Calculated properties

compound; space group; theory; computed Eg (direct) [eV]
orthorhombic SnGeO4; Cmmm; HSE; 2.928